First-principles data

r2SCAN+SOC predicts that TaIr$_2$Ga [P4/mmm] has an electronic density of states near the Fermi level (within about 0.4 eV) of 0.408 states/eV per atom.
HSE06 predicts that CoPd$_2$Al$_3$ [P4/mmm] (remark: doubtful: it relaxed to a cell whose proportions differ from the given one's by over 8%) has an electronic density of states near the Fermi level (within about 0.4 eV) of 0.230 states/eV per atom, a spin polarization P close to the Fermi level of -12.44 % and a largest atomic spin magnetic moment of 1.556 Bohr magnetons.
LDA gives Ca$_2$Cu$_2$CoO$_2$S$_2$ [I4/mmm] an electronic density of states near the Fermi level (within about 0.4 eV) of 0.407 states/eV per atom and a spin polarization P close to the Fermi level of -74.82 %.
r²SCAN gives RhCoPd$_2$As$_2$ [P$\bar{4}$m2] an electronic density of states near the Fermi level (within about 0.4 eV) of 0.243 states/eV per atom.
r2SCAN+SOC gives YPt$_2$B$_2$C [I4/mmm] an electronic density of states near the Fermi level (within about 0.4 eV) of 0.297 states/eV per atom.
GGA-PBEsol gives a neutral Mg vacancy (site 1 of 5) in Mg12In3Bi [P4/mmm] (32-atom cell) an electronic density of states near the Fermi level (within about 0.4 eV) of 0.416 states/eV per atom.
r²SCAN gives a Co-on-Al substitution ($\mathrm{Co_{Al}}$) (site 1 of 2) in D022 TiAl$_3$ (on 1 of 27 sublattice sites) an electronic density of states near the Fermi level (within about 0.4 eV) of 0.487 states/eV per atom, a spin polarization P close to the Fermi level of -2.83 %, a net spin magnetization integrated over the cell of 3.013 Bohr magnetons and a largest atomic spin magnetic moment of 2.067 Bohr magnetons.
SG4 predicts that Ti4ZnN2 [Cmcm] has an electronic density of states near the Fermi level (within about 0.4 eV) of 0.474 states/eV per atom.
GGA-PBEsol gives a neutral vacant Fe site ($\mathrm{Vac_{Fe}}$) in ZrFeGa$_5$ [P4/mmm] (28-atom supercell) an electronic density of states near the Fermi level (within about 0.4 eV) of 0.411 states/eV per atom.
HSE06 gives Hf4Ti4Ni3Pd [Pm] an electronic density of states near the Fermi level (within about 0.4 eV) of 0.511 states/eV per atom.
GGA-PBEsol predicts that Ta$_8$CuN$_9$ [R3m] (small pair separation) has an electronic density of states near the Fermi level (within about 0.4 eV) of 0.256 states/eV per atom and an E$_{int}$ of the pair (< 0 for attraction) of -0.931 eV.
LDA gives Ru an electronic density of states near the Fermi level (within about 0.4 eV) of 0.813 states/eV per atom.